Calculated properties

Crystal  Space group  Case  Method  Remark  Result
CoNiSi4  P4/mmm  (001) biaxial strain, ε = +1.5%  WC  -  density of states within about 0.2 eV of the Fermi level 0.194 states/eV per atom
WTaSe2Te2  P-6m2  -  PBE+D3(BJ)  -  density of states within about 0.2 eV of the Fermi level 0.829 states/eV per atom
Ag2NiSn  Fm-3m  at 6 gigapascals  GGA-PBEsol  -  density of states within about 0.2 eV of the Fermi level 0.461 states/eV per atom; mean Fermi velocity 7.075 10⁵ m/s
PbSiGe6  Amm2  uniaxial [010] strain of -1.6%  PBEsol+D3  doubtful: the k-mesh, or the interpolation on it, may be too coarse  density of states within about 0.2 eV of the Fermi level 0.062 states/eV per atom
C40 VSi2  P6_422  uniaxial [11-20] strain of -1.6%  r²SCAN  -  density of states within about 0.2 eV of the Fermi level 0.548 states/eV per atom; energy relative to the unstrained cell 4.105 meV/atom; uniaxial stress, positive in tension -6.490 GPa
Al2SbF  P-6m2  -  rev-vdW-DF2  -  density of states within about 0.2 eV of the Fermi level 0.420 states/eV per atom
NaMoS3  Pm-3m  at 3 gigapascals  RPBE+SOC  -  density of states within about 0.2 eV of the Fermi level 0.510 states/eV per atom
NiAs-type MoN  P6_3/mmc  shear strain of +4.5% between the [1-100] and [11-20] directions  LDA  -  density of states within about 0.2 eV of the Fermi level 0.475 states/eV per atom; mean Fermi velocity 6.945 10⁵ m/s